Simulation summary

1. Eu2O5C (Cmcm, No. 63): DFT (r2SCAN) first-neighbor distance r(C–O) 1.28 Å, first-neighbor distance r(Eu–O) 2.30 Å